Simulation summary

the study of doping limits (r2SCAN+rVV10, against HSE06's band edges) gives LaScSe3 (space group Pnma) a lowest Fermi level attainable by p-type doping, referenced to the VBM of -0.30 eV and a CBM energy minus n-type Fermi-level pinning energy of 0.01 eV. DFT-r2SCAN gives Hf3O (space group Cmmm) a compression modulus of 151 GPa. DFT-r2SCAN predicts that tetragonal PbBiAl2O5F (space group P42/m) has a theoretical electronic band gap of 2.52 eV. DFT-r2SCAN gives cubic Zr2C a compression modulus of 133 GPa. DFT-r2SCAN gives trigonal Fe2Co3P (space group P-3m1) a magnetization M of 1.89 μB per atom. DFT-r2SCAN predicts that orthorhombic Sc3Mn4Fe14In4Sn14 (space group Amm2) has a magnetization M of 0.00 μB per atom. r2SCAN+rVV10 predicts that monoclinic Cd2Be3Se4S(30-4) surface (space group P21) has a surface energy per unit area of 0.52 J m⁻². DFT-r2SCAN gives monoclinic Be2PN3 (space group Cc) a theoretical electronic band gap of 4.23 eV. DFT-r2SCAN gives rhombohedral Si4N5 (space group R-3) a compression modulus of 201 GPa. DFT-r2SCAN gives cubic TaW (space group Pm-3m) an atomic volume of 16.8 Å3/atom. r2SCAN+rVV10 predicts that hexagonal K2PtAg3 (space group P63/mmc) has a mass per unit volume of 7.50 g/cm^3, a decomposition energy (negative if stable) of 55 meV per atom, an atomisation energy per atom of 2.93 eV atom⁻¹ and a Fermi-level density of states of 0.19 per eV per atom. DFT-HSE06 gives rhombohedral Ge5V6O25 (space group R-3) a theoretical electronic band gap of 4.00 eV. DFT-r2SCAN gives cubic LuNi3 (space group Pm-3m) a mass per unit volume of 10.92 g/cm^3, a decomposition energy (negative if stable) of 135 meV per atom, an atomisation energy per atom of 4.84 eV atom⁻¹ and a Fermi-level density of states of 0.77 per eV per atom. r2SCANh predicts that monoclinic Cu6Cd6Al6GeS17 (space group Cm) has a ΔHf of -0.83 eV atom⁻¹. the study of a defect (r2SCAN+rVV10, against HSE06's band edges) predicts that H(i) in beta′-As2Te3 has a ΔEf of the defect at midgap under optimal growth conditions for its formation of 1.39 eV. r2SCAN+U+rVV10 gives rhombohedral MnV2F12 (space group R-3) a theoretical smallest direct gap of 0.99 eV.